Simulation summary

DFT-r2SCAN predicts that sodium calcium technetium oxide (Na3Ca2TcO6) (C2/m) has an average Bader volume of Na of 8.3 Å³, an average Bader volume of Ca of 11.4 Å³, an average Bader volume of Tc of 10.1 Å³ and an average Bader volume of O of 15.5 Å³.
DFT-r2SCAN gives nickel telluride (Ni2Te3) (R-3c) an average Bader volume of Ni of 12.8 Å³ and an average Bader volume of Te of 27.5 Å³.
r2SCAN+rVV10 gives CsCuPSe3 (P2_1/c) an average Bader volume of Cs of 37.1 Å³, an average Bader volume of Cu of 15.7 Å³, an average Bader volume of P of 14.6 Å³ and an average Bader volume of Se of 33.1 Å³.
r2SCAN+rVV10 predicts that Nb3SeI4Cl3 (P3m1) has an average Bader volume of Nb of 14.4 Å³, an average Bader volume of Se of 28.8 Å³, an average Bader volume of I of 38.4 Å³ and an average Bader volume of Cl of 28.0 Å³.
r2SCAN+rVV10 gives Na2LiHgBr5 (Cmc21) an average Bader volume of Na of 10.6 Å³, an average Bader volume of Li of 3.7 Å³, an average Bader volume of Hg of 20.9 Å³ and an average Bader volume of Br of 38.7 Å³.
DFT-r2SCAN predicts that the W-Pd-Pt compound WPd6Pt2 (C2/m) has an average Bader volume of W of 13.0 Å³, an average Bader volume of Pd of 14.7 Å³ and an average Bader volume of Pt of 16.8 Å³.
DFT-r2SCAN predicts that CaPt2ZnGa (I-4m2) has an average Bader volume of Ca of 13.5 Å³, an average Bader volume of Pt of 26.2 Å³, an average Bader volume of Zn of 13.3 Å³ and an average Bader volume of Ga of 14.4 Å³.
r2SCAN+rVV10 predicts that La4RuSSe2 (P2/m) has an average Bader volume of La of 23.0 Å³, an average Bader volume of Ru of 31.6 Å³, an average Bader volume of Se of 33.5 Å³ and an average Bader volume of S of 28.8 Å³.
DFT-r2SCAN predicts that AlNaO8Si3 (Pc) has an average Bader volume of Na of 9.5 Å³, an average Bader volume of Al of 3.5 Å³, an average Bader volume of Si of 2.8 Å³ and an average Bader volume of O of 18.6 Å³.
DFT-r2SCAN predicts that the Mg-Ru-Rh-In compound Mg3RuRh2In3 (P-62m) has an average Bader volume of Mg of 6.1 Å³, an average Bader volume of Ru of 22.8 Å³, an average Bader volume of Rh of 27.4 Å³ and an average Bader volume of In of 21.5 Å³.
DFT-r2SCAN predicts that Mn3Ru4Ga (Pmmm) has an average Bader volume of Mn of 10.0 Å³, an average Bader volume of Ru of 16.5 Å³ and an average Bader volume of Ga of 11.3 Å³.
DFT-r2SCAN predicts that the Ni-Sn compound Ni5Sn7 (I4mm) has an average Bader volume of Ni of 13.9 Å³ and an average Bader volume of Sn of 21.1 Å³.
DFT-r2SCAN gives the Ti-Ir compound Ti3Ir5 (Cmmm) an average Bader volume of Ti of 8.5 Å³ and an average Bader volume of Ir of 18.3 Å³.
r2SCAN+rVV10 predicts that barium arsenide (BaAs3) (P2_1/c) has an average Bader volume of Ba of 28.0 Å³ and an average Bader volume of As of 28.7 Å³.
r2SCAN+rVV10 gives cesium cobalt manganese sulfide (Cs2CoMnS4) (Fddd) an average Bader volume of Cs of 37.1 Å³, an average Bader volume of Co of 11.7 Å³, an average Bader volume of Mn of 11.4 Å³ and an average Bader volume of S of 32.1 Å³.
DFT-r2SCAN gives tantalum tungsten boride (TaWB2) (Amm2) an average Bader volume of Ta of 11.8 Å³, an average Bader volume of W of 13.9 Å³ and an average Bader volume of B of 8.7 Å³.
DFT-r2SCAN predicts that Sr2Mg3Zn4 (Cmce) has an average Bader volume of Sr of 21.3 Å³, an average Bader volume of Mg of 11.1 Å³ and an average Bader volume of Zn of 34.2 Å³.
DFT-r2SCAN gives the La-Zn-In compound La2Zn2In (P4/mbm) an average Bader volume of La of 25.7 Å³, an average Bader volume of Zn of 22.3 Å³ and an average Bader volume of In of 32.2 Å³.
r2SCAN+U gives FrEuMo2O8 (P-3m1) an average Bader volume of Fr of 41.4 Å³, an average Bader volume of Eu of 15.7 Å³, an average Bader volume of Mo of 11.6 Å³ and an average Bader volume of O of 20.1 Å³.
r2SCAN+U gives O13P3W2 (P-1) an average Bader volume of W of 9.6 Å³, an average Bader volume of P of 2.8 Å³ and an average Bader volume of O of 16.1 Å³.
r2SCAN+rVV10 gives potassium thallium tin bromide (KTlSn2Br6) (R3) an average Bader volume of K of 23.3 Å³, an average Bader volume of Tl of 35.4 Å³, an average Bader volume of Sn of 26.2 Å³ and an average Bader volume of Br of 39.9 Å³.
DFT-r2SCAN predicts that FeNiPt (Amm2) has an average Bader volume of Fe of 10.0 Å³, an average Bader volume of Ni of 10.9 Å³ and an average Bader volume of Pt of 17.5 Å³.
DFT-r2SCAN predicts that MnB2 (manganese diboride) (Immm) has an average Bader volume of Mn of 8.2 Å³ and an average Bader volume of B of 6.9 Å³.
DFT-r2SCAN predicts that the Ta-Nb-Zn compound TaNb14Zn (P4/mmm) has an average Bader volume of Ta of 18.8 Å³, an average Bader volume of Nb of 17.8 Å³ and an average Bader volume of Zn of 17.5 Å³.